Cu3AsTe4 in I-42m, No. 121, neutral point defect As_Te, 32-atom host supercell; r²SCAN; mean outward shift of the defect site's first shell of neighbours: -0.187 Å; largest shift of a host atom: 0.215 Å
ordered Mg0.25Zn0.75O in P21/m, No. 11, neutral point defect V_O (next to 2 Mg and 4 Zn), 32-atom host supercell; r²SCAN; mean outward shift of the defect site's first shell of neighbours: -0.052 Å; largest shift of a host atom: 0.357 Å
Ba8Bi5Se in I-4, No. 82, neutral point defect V_Bi (site 2 of 2), 28-atom host supercell; r²SCAN; mean outward shift of the defect site's first shell of neighbours: 0.132 Å; largest shift of a host atom: 0.233 Å
ScPt2Zn in I4/mmm, No. 139, neutral point defect V_Zn, 32-atom host supercell; r²SCAN; mean outward shift of the defect site's first shell of neighbours: -0.025 Å; largest shift of a host atom: 0.142 Å
Ti2TaC2N in P-3m1, No. 164, neutral point defect V_Ta, 24-atom host supercell; r²SCAN; mean outward shift of the defect site's first shell of neighbours: 0.052 Å; largest shift of a host atom: 0.076 Å
InGa2P2Sb in Cm, No. 8, neutral point defect V_Ga (next to 2 P and 2 Sb), 36-atom host supercell; r²SCAN; mean outward shift of the defect site's first shell of neighbours: -0.247 Å; largest shift of a host atom: 0.442 Å
La2Rh3AuSb4 in P-4m2, No. 115, neutral point defect Au_Sb (site 3 of 3), 30-atom host supercell; r²SCAN; mean outward shift of the defect site's first shell of neighbours: 0.205 Å; largest shift of a host atom: 0.472 Å
La2Ir4GeSi3 in P-4m2, No. 115, neutral point defect V_Si (5-fold site), 30-atom host supercell; r²SCAN; mean outward shift of the defect site's first shell of neighbours: 0.088 Å; largest shift of a host atom: 0.380 Å
La2BiO2 in I4/mmm, neutral O vacancy, 25-atom cell; r²SCAN; mean outward shift of the defect site's first shell of neighbours: 0.259 Å; largest shift of a host atom: 0.270 Å
CoNiCuSi in F-43m, No. 216, neutral point defect Ni_Co, 32-atom host supercell; r²SCAN; mean outward shift of the defect site's first shell of neighbours: 0.005 Å; largest shift of a host atom: 0.017 Å
BaAgGa6 in P4/mmm, neutral Ba vacancy, 32-atom cell; r²SCAN; mean outward shift of the defect site's first shell of neighbours: -0.047 Å; largest shift of a host atom: 0.053 Å
TiRu3O8 in P2/m, No. 10, neutral point defect Ti_Ru (site 2 of 2), 48-atom host supercell; r²SCAN; mean outward shift of the defect site's first shell of neighbours: -0.005 Å; largest shift of a host atom: 0.053 Å
Ag3In in C2/m, neutral Ag vacancy (site 3 of 3), 32-atom cell; r²SCAN; mean outward shift of the defect site's first shell of neighbours: -0.039 Å; largest shift of a host atom: 0.112 Å
YSc2ZrSb2 in I4mm, neutral Zr vacancy, 30-atom cell; r²SCAN; mean outward shift of the defect site's first shell of neighbours: 0.031 Å; largest shift of a host atom: 0.067 Å
Ba2FeTaO6 in P4/mmm, No. 123, neutral point defect V_O (next to 1 Fe and 1 Ta), 30-atom host supercell; r²SCAN (remark: not the ground state); mean outward shift of the defect site's first shell of neighbours: 0.000 Å; largest shift of a host atom: 0.154 Å
Pd8Zn2P in P4/mmm, neutral Pd-on-Zn antisite, 44-atom cell; r²SCAN; mean outward shift of the defect site's first shell of neighbours: 0.021 Å; largest shift of a host atom: 0.046 Å